First-principles data

When an O vacancy near the SiO2/Si0.5Ge0.5(001) interface, with Si0.5Ge0.5 strained to Si (0.9 Å into the Si0.5Ge0.5 from interface 1, total charge 0, reaction: among the atoms of Si-Si + NH3, a step that breaks N-H and forms Si-H) is calculated with r2SCAN+rVV10 (remark: one path at one site in one model; a more direct path may be much lower; not checked against measurements), the ETS − E(site⁰) − E(NH3, gas) is -0.15 eV.